First-principles data

| compound | symmetry | method | remark | result |
|---|---|---|---|---|
| sodium lanthanum titanate (NaLaTi2O6) | Amm2 | rSCAN | doubtful | calculated direct gap Eg,dir 2.619 eV |
| Al3 N7 Sc2 Y2 | R-3m | LDA | - | calculated direct gap Eg,dir 1.211 eV |
| Re1 S2 Se2 W1 | P-6m2 | LDA+SOC | - | DOS at EF 0.425 states/eV per atom |
| Mg1 S6 Zn5 | R3 | SevenNet-0 (machine-learned potential) | - | lowest q = 0 optical phonon frequency ν_opt (minus sign if imaginary) 79.12 cm-1 |